DFT results

Q: What does transition-state theory on HSE06-D3(BJ)//r2SCAN+rVV10 give for the reaction O-H* + Ru(dmpd)2 → O-Ru(dmpd)* + Hdmpd (Ru(dmpd)2 = bis(2,4-dimethylpentadienyl)ruthenium) on SiOCH model surface of methylated a-SiO2 (2.8 Si-CH3/nm², 1.4 OH/nm²) (cell footprint 1.45 nm², gas pressure set to 10 Pa) (remark: r2SCAN+rVV10 missed its lab check on sticking probabilities; one patch of a glass that a learned potential made; the saddle may be that of another motion; the slab may have a lower form)?
A: The log10(net TOF / s⁻¹) at 150 °C, without competing reactions is -5.6, the log10(net TOF / s⁻¹) at 250 °C, without competing reactions is -4.6, the log10(net TOF / s⁻¹) at 350 °C, without competing reactions is -4.0 and the log10(net TOF / s⁻¹) at 450 °C, without competing reactions is -3.5.